DFT results

LDA gives Sc<sub>2</sub>C (P-3m1, no. 164) a magnetic moment of 0.00 μB/atom.
r2SCAN gives FePd<sub>5</sub> (Cmmm, no. 65) a magnetic moment of 0.88 μB/atom.
r2SCAN gives Li<sub>2</sub>Pr<sub>2</sub>Cu<sub>15</sub> (R-3m, no. 166) (remark: 4f moments left out) a magnetic moment of 0.00 μB/atom.
r2SCAN gives HfVO<sub>4</sub> (P2/c, no. 13) (remark: the magnetic order is undecided) a magnetic moment of 0.00 μB/atom.
r2SCAN+U gives CoNbO<sub>4</sub> (C2/m, no. 12) a magnetic moment of 0.00 μB/atom.
HSE06 predicts that NdZn<sub>3</sub>P<sub>3</sub> (P6<sub>3</sub>/mmc, no. 194) (remark: 4f moments left out) has a magnetic moment of 0.00 μB/atom.
r2SCAN gives 9R perovskite BaSiO<sub>3</sub> a magnetic moment of 0.00 μB/atom.
r2SCAN predicts that CuAl<sub>3</sub>As<sub>2</sub>Se<sub>2</sub> (P-4m2, no. 115) has a magnetic moment of 0.00 μB/atom.
r2SCAN predicts that Sc5Tc (C2/m) has a magnetic moment of 0.00 μB/atom.
r2SCAN predicts that ZnTiNb2O8 (P2) has a magnetic moment of 0.00 μB/atom.
r2SCAN gives Y<sub>3</sub>Ir<sub>3</sub>Al (Cmcm, no. 63) a magnetic moment of 0.00 μB/atom.
PBEsol gives CaNiIn<sub>4</sub> (Cmcm, no. 63) a magnetic moment of 0.00 μB/atom.